Crystal & Functional & Remark & Energy relative to the free atom (at the transition state for passing through) [eV] \\
\hline
single W atom on freestanding pristine hexagonal bilayer SiO2 & r2SCAN+rVV10 & this method missed its lab check; the top is a crossing of two electronic states & 1.01 \\